DFT results

Calculations on BaIrAgGa2 (P4/mmm) with r2SCAN meta-GGA yield a R(450 nm) of 43 %, a R(550 nm) of 40 %, a R(633 nm) of 38 % and a R(650 nm) of 38 %.

With r2SCAN meta-GGA, we obtain for ScPtZnAl (F-43m) a R(450 nm) of 37 %, a R(550 nm) of 47 %, a R(633 nm) of 59 % and a R(650 nm) of 62 %.